Calculated properties

We ran r²SCAN+rVV10 on the reaction AlMe3 → AlMe2* + Me* (dissociative adsorption) on adsorbate-free Ge(100) reconstructed p(2×2) with buckled dimers (1.28 nm² cell) and found that its r(Al-Ge), bond formed, in the product geometry is 2.46 Å and its r(C-Ge), bond formed, in the product geometry is 1.97 Å.